gaseous NiCl(NH2), name: amidochloronickel by PBE0-D3(BJ)//ωB97X-D3(BJ) (remark: not checked against measurements; a ground state's spin is unsure) => adiabatic ionization energy (AIE) 9.41 eV